First-principles data

[RPBE//rev-vdW-DF2] WH* → W* + H* on W(110): ETS − EIS, with the adsorbed reactant as initial state = 0.15 eV
[r2SCAN+rVV10//rev-vdW-DF2] surface reaction CH₂C(CH)O_ads → CH₂C(C)O_ads + H_ads on single-crystal Ru(0001) (remark: the same calculation in rev-vdW-DF2 missed its lab check): ETS − EIS, with the adsorbed reactant as initial state = 0.36 eV
[r2SCAN+rVV10//rev-vdW-DF2] the reaction SiCl2N(C(CH3)(NCH3))(CH3)* → Me-amd* + SiCl2* on Si-terminated MnP-type RhSi(011) (axes b < a < c), Me-amd: N,N'-dimethylacetamidinate (remark: the same calculation in rev-vdW-DF2 missed its lab check): ETS − EIS, with the adsorbed reactant as initial state = 0.67 eV
[RPBE//rev-vdW-DF2] the reaction SiI2CH3* → CH3* + SiI2* on Si-terminated PtSi(011) (axes b < a < c): ETS − EIS, with the adsorbed reactant as initial state = 1.52 eV